Simulation summary

Q: What does PBEsol on HSE06 geometries give for the (C_O + C_O) complex in sapphire (Al2O3) (charge +1, spin 1/2, about C1 symmetry, nucleus: Al with 5 O at 1.83 to 2.06 Å and 1 C at 2.09 Å, 2.09 Å from the atom with the most spin)?
A: The ²⁷Al quadrupolar coupling constant is -6.74 MHz and the net spin within the atom's Voronoi cell is 0.061 electrons.

Q: What does r2SCAN on HSE06 geometries give for the (Ge_Al + C_N) complex in AlN (charge -1, spin 1/2, about Cs symmetry, nucleus: Al with 4 N at 1.85 to 1.91 Å, 3.16 Å from the atom with the most spin, mean of 2 alike) (remark: this charge is never the stable one)?
A: The ²⁷Al quadrupolar coupling constant is -2.75 MHz and the net spin within the atom's Voronoi cell is 0.009 electrons.